First-principles data

crystal & symmetry & method & calculated band gap [eV] \\
\hline
CH$_{4}$N$_{2}$Se & Pmc2$_{1}$ & r²SCAN+D3(BJ)-ATM+SOC & 3.22 \\